{"compound": "half-Heusler HfNiSi", "method": "r²SCAN+SOC", "VB spin splitting [meV]": 0.00, "SOC-induced conduction-band spin splitting [meV]": 0.00, "k-linear conduction-band spin-splitting coefficient [eV Å]": 0.15}